Calculated properties

r2SCAN-L run on LaNi₂AsN (space group Cmcm, #63), applied [001]–[010] shear of +4.5% finished: density of states N(E) averaged over approximately E_F ± 0.2 eV = 0.714 states/eV per atom, ΔE vs. the undeformed cell = 6.397 meV per atom, tangential stress = 3.086 GPa
PBEsol run on Ti6CoPt (space group I4/mmm) finished: density of states N(E) averaged over approximately E_F ± 0.2 eV = 1.198 states/eV per atom
vdW-DF2 run on NiCu3Al3 (space group R3m) finished: density of states N(E) averaged over approximately E_F ± 0.2 eV = 0.426 states/eV per atom
PBEsol run on TiMoAs₂ (space group Pmc2₁, #26), -1% uniaxial strain parallel to [001] finished: density of states N(E) averaged over approximately E_F ± 0.2 eV = 0.421 states/eV per atom, ΔE vs. the undeformed cell = 1.004 meV per atom, uniaxial normal stress (compression negative) = -1.825 GPa
PBEsol run on LaAgSbF (space group P4/nmm, #129), -1% uniaxial strain parallel to [001] finished: density of states N(E) averaged over approximately E_F ± 0.2 eV = 0.036 states/eV per atom, ΔE vs. the undeformed cell = 0.318 meV per atom, uniaxial normal stress (compression negative) = -0.412 GPa
OFR2 run on Mo₂RhNi (space group P4/mmm, #123) finished: density of states N(E) averaged over approximately E_F ± 0.2 eV = 0.884 states/eV per atom, average band velocity magnitude at E_F = 3.927 10⁵ m/s
r2SCAN run on Au₅Ni₄ (space group C2/m, #12) finished: density of states N(E) averaged over approximately E_F ± 0.2 eV = 0.872 states/eV per atom, largest local spin magnetic moment μ_spin = 0.526 μ_B
optPBE-vdW run on TaCo2 (space group Fd-3m), on the lattice of PuCo2 finished: density of states N(E) averaged over approximately E_F ± 0.2 eV = 1.508 states/eV per atom, spin polarization near the Fermi level = -21.15 %, largest local spin magnetic moment μ_spin = 0.353 μ_B
HLE17 run on IrSn₂ (space group Fm-3m, #225) finished: density of states N(E) averaged over approximately E_F ± 0.2 eV = 0.405 states/eV per atom, average band velocity magnitude at E_F = 8.062 10⁵ m/s
SOGGA run on Y₂TaCo₂ (space group Immm, #71) finished: density of states N(E) averaged over approximately E_F ± 0.2 eV = 0.910 states/eV per atom
r2SCAN run on ordered Hf₀.₅Ti₀.₅VN₂ (space group Pmm2, #25), -0.8% uniaxial strain parallel to [001] finished: density of states N(E) averaged over approximately E_F ± 0.2 eV = 0.594 states/eV per atom, ΔE vs. the undeformed cell = 0.839 meV per atom, uniaxial normal stress (compression negative) = -3.432 GPa
OFR2 run on Ta₄NbC₄ (space group I4/m, #87) finished: density of states N(E) averaged over approximately E_F ± 0.2 eV = 0.343 states/eV per atom
PBEsol run on Ti₇Co (space group Im-3m, #229) finished: density of states N(E) averaged over approximately E_F ± 0.2 eV = 1.854 states/eV per atom
HLE17 run on YAuZn₄ (space group F-43m, #216) finished: density of states N(E) averaged over approximately E_F ± 0.2 eV = 0.542 states/eV per atom
HSE06 run on MnFe5Ga4 (space group P4/mmm), +2.25% shear strain between [100] and [001] (remark: doubtful: it relaxed to a cell whose proportions differ from the given one's by over 8%) finished: density of states N(E) averaged over approximately E_F ± 0.2 eV = 0.260 states/eV per atom, spin polarization near the Fermi level = -11.42 %, largest local spin magnetic moment μ_spin = 4.028 μ_B, ΔE vs. the undeformed cell = 10.01 meV per atom, tangential stress = 0.911 GPa
HSEsol run on CdSnAs₂ (space group Cm, #8), using the HgSnAs₂ cell parameters finished: density of states N(E) averaged over approximately E_F ± 0.2 eV = 0.066 states/eV per atom
LDA run on PbZnSe2 (space group P4/mmm) finished: density of states N(E) averaged over approximately E_F ± 0.2 eV = 0.239 states/eV per atom, average band velocity magnitude at E_F = 6.909 10⁵ m/s
HISS run on BaAgAl2 (space group R-3m) finished: density of states N(E) averaged over approximately E_F ± 0.2 eV = 0.621 states/eV per atom, average band velocity magnitude at E_F = 4.777 10⁵ m/s
MS2 run on TiGe (space group Cmmm, #65) finished: density of states N(E) averaged over approximately E_F ± 0.2 eV = 0.473 states/eV per atom, average band velocity magnitude at E_F = 4.063 10⁵ m/s
LDA run on NbAg₃ (space group P4/nmm, #129) finished: density of states N(E) averaged over approximately E_F ± 0.2 eV = 0.426 states/eV per atom
r2SCAN run on Au₆CdPb (space group Pmm2, #25) finished: density of states N(E) averaged over approximately E_F ± 0.2 eV = 0.343 states/eV per atom
PBEsol run on TiRu2Si (space group Fm-3m), +1% uniaxial strain along [110], other dimensions held finished: density of states N(E) averaged over approximately E_F ± 0.2 eV = 0.034 states/eV per atom, ΔE vs. the undeformed cell = 1.591 meV per atom, uniaxial normal stress (compression negative) = 4.366 GPa
vdW-DF-C09 run on IrPt2Si4 (space group C2/m), on the lattice of IrPt2Ge4 finished: density of states N(E) averaged over approximately E_F ± 0.2 eV = 0.267 states/eV per atom
r2SCAN+rVV10 run on WNi₂ (space group I4/mmm, #139) finished: density of states N(E) averaged over approximately E_F ± 0.2 eV = 0.522 states/eV per atom, average band velocity magnitude at E_F = 1.913 10⁵ m/s
HSE06 run on Ba₃SiF₂ (space group Immm, #71) finished: density of states N(E) averaged over approximately E_F ± 0.2 eV = 0.200 states/eV per atom
PBEsol run on MnNi₆ (space group C2/m, #12), using the MnFe₆ cell parameters finished: density of states N(E) averaged over approximately E_F ± 0.2 eV = 1.522 states/eV per atom, spin polarization near the Fermi level = -19.12 %, largest local spin magnetic moment μ_spin = 2.037 μ_B
TPSS run on Hf₄C₂AsSe (space group P-6m2, #187), -1.5% (0001) biaxial strain finished: density of states N(E) averaged over approximately E_F ± 0.2 eV = 0.296 states/eV per atom
r2SCAN run on ordered BaMg₀.₇₅Zn₀.₂₅ (space group P4/mmm, #123), +2.4% (001) biaxial strain finished: density of states N(E) averaged over approximately E_F ± 0.2 eV = 0.804 states/eV per atom, ΔE vs. the undeformed cell = 2.981 meV per atom, average in-plane stress (tensile positive) = 0.509 GPa
r2SCAN+D3(BJ) run on 1T-PdSe₂, initial space group C2/m finished: density of states N(E) averaged over approximately E_F ± 0.2 eV = 0.382 states/eV per atom, average band velocity magnitude at E_F = 5.448 10⁵ m/s, ΔE (vs. Pnnm phase) = -38.62 meV per atom
MS-PBEl run on MoCo₃Si₄ (space group R3, #146) finished: density of states N(E) averaged over approximately E_F ± 0.2 eV = 0.674 states/eV per atom
WC run on half-Heusler ErPdSb finished: density of states N(E) averaged over approximately E_F ± 0.2 eV = 6.065 states/eV per atom, average band velocity magnitude at E_F = 0.363 10⁵ m/s, spin polarization near the Fermi level = -95.06 %, largest local spin magnetic moment μ_spin = 2.571 μ_B
vdW-DF2 run on PtPdAuGa (space group P4mm, #99) finished: density of states N(E) averaged over approximately E_F ± 0.2 eV = 0.350 states/eV per atom, average band velocity magnitude at E_F = 7.326 10⁵ m/s